DFT results

r2SCAN gives a Sn–C defect pair (SnSi–CSi) in alpha-quartz silica (charge 0, C1 symmetry, local vibrational mode: the 3rd highest of 5, in a phonon gap) (remark: its lab check passed, but had no case like this; the structure may be metastable in r2SCAN) an ω_harm of 984 1/cm, a harmonic frequency with ¹³C substituted for ¹²C at the defect C atom of 965 1/cm and a ¹⁸O-labelled mode wavenumber in the harmonic approximation (label replacing one ¹⁶O at 1.41 Å from the C of the defect) of 976 1/cm. RPBE at r²SCAN's lattice predicts that a H–Se defect pair (Hᵢ–Se_{Si}) in silicon (Si) (charge 0, C3v symmetry, local vibrational mode: the 2nd highest of 2, a bend or wag of H across its bond to Si, 2-fold degenerate) has a harmonic vibrational frequency (64-site supercell, single k-point) of 788 1/cm.